r2SCAN meta-GGA gives Heusler GdAg₂In a permittivity at 633 nm (ε1) of -3.7 and a permittivity at 633 nm (ε2) of 11.

r2SCAN+SOC predicts that orthorhombic BaIn₂O₄ (Pnma) has a valence spin splitting of 0.00 meV, a valence spin splitting coefficient α of 0.00 eV Å, a conduction spin splitting of 0.00 meV and a conduction spin splitting coefficient α of 0.00 eV Å.

r2SCAN meta-GGA gives tetragonal BaRu₄Si₄ (P4₂/n) a nearest neighbours (Ru–Si) of 2.31 Å and a nearest neighbours (Ba–Ru) of 3.28 Å.

r2SCAN meta-GGA predicts that cubic CrMnRhGe (F-43m) has a calculated band gap of 0.00 eV.

r2SCAN meta-GGA predicts that tetragonal Y₂HfSi₂ (P4/mbm) has a plasma frequency of 2.73 eV, a rms Fermi velocity of 2.87 ×10⁵ m/s, a resistivity times mean free path of 20.5 ×10⁻¹⁶ Ω m², a lowest plasma frequency of 2.46 eV, a highest plasma frequency of 2.85 eV and a resistivity times mean free path along best axis of 19.4 ×10⁻¹⁶ Ω m².

r2SCAN+rVV10 shifted to the HSE06 gap predicts that orthorhombic Cs₂KGaAs₂ (Ibam) has a refractive index at long wavelengths of 2.63, an electronic permittivity of 6.91, a refractive index at 589 nm of 3.20, a birefringence at long wavelengths of 0.156, a birefringence at 589 nm of 0.272 and an onset of direct absorption at 1 per μm of 1.73 eV.

r2SCAN+U predicts that monoclinic ordered Ba₀.₁₂₅Sr₀.₈₇₅MoO₃ (P2) has a mean Bader basin volume (Ba) of 20.7 Å³, a mean Bader basin volume (Sr) of 16.0 Å³, a mean Bader basin volume (Mo) of 10.2 Å³ and a mean Bader basin volume (O) of 12.7 Å³.

r2SCAN meta-GGA predicts that monoclinic Nb₅Ru₆Ga (C2/m) has a permittivity at 633 nm (ε1) of 11 and a permittivity at 633 nm (ε2) of 33.

r2SCAN meta-GGA gives orthorhombic BaPdIn₂ (Cmcm) a formation energy of -0.69 eV per atom.

r2SCAN meta-GGA predicts that hexagonal ordered Eu₂NBr₀.₅Cl₀.₅ (P-6m2) has a magnetic moment of 3.50 μB per atom.

r2SCAN+rVV10 predicts that Rb2PbSnCl6 (P21/c) has a band centre from the valence band top (filled shells, Sn 5s) of -5.14 eV, an electrons per atom (filled shells, Sn 5p) of 1.3, an electrons per atom (filled shells, Cl 3p) of 5.6 and a band centre from the valence band top (filled shells, Cl 3p) of -3.17 eV.

r2SCAN+rVV10 gives tetragonal ordered YSb₀.₈P₀.₂ (I4/mmm) a shear modulus of 43.8 GPa, a Young's modulus of 108 GPa, a Poisson ratio of 0.24, a density of 5.66 g/cm³, a hydrostatic bulk modulus of 68.6 GPa and a universal anisotropy index of 0.98.

r2SCAN+U predicts that triclinic BaCuCo₂F₈ (P-1) has a mean Bader charge (Ba) of 1.75 e, a mean Bader charge (Cu) of 1.43 e, a mean Bader charge (Co) of 1.52 e and a mean Bader charge (F) of -0.78 e.

r2SCAN+rVV10 predicts that triclinic C₈H₅BrO₄ (P-1) has a distance to the next valence band of 0.00 eV.

r2SCAN meta-GGA gives La3Ru (Pnma) an elastic constant (C11) of 67.8 GPa, an elastic constant (C12) of 26.8 GPa, an elastic constant (C13) of 27.0 GPa, an elastic constant (C22) of 54.3 GPa, an elastic constant (C23) of 29.2 GPa and an elastic constant (C33) of 52.1 GPa.

HSE06 hybrid DFT predicts that Ca2YTcO6 (P21/c) has a calculated least direct gap of 1.49 eV.